DFT results

adsorbate-free Cu(111), surface Cu atom (bonded to 9 Cu, and to Cl of the adsorbate; level with the adsorbate-free surface's top heavy atom; one of 3 alike) beside the adsorbed product of the step TaCl5 → TaCl4* + Cl*, surface coverage 1.14 nm⁻²; r2SCAN+rVV10 (remark: the product may have lower forms); shortest Cu–Cu bond: 2.46 angstrom; Cu-Cu bond length (max): 2.61 angstrom; surface–adsorbate Cu–Cl bond length: 2.33 angstrom